CdZn4Se2Te3 (Cm), P_Te (next to 3 Cd and 1 Zn), 1 in every 9 substituted | DFT-HSE06 (remark: doubtful: it includes the strain energy of another functional's geometry) | substitution energy: 1.44 eV
GeSi5N8 (I-4), N_i[0], 28-atom supercell | DFT-r2SCAN (remark: doubtful) | theoretical widest gap near the Fermi level: 1.609 eV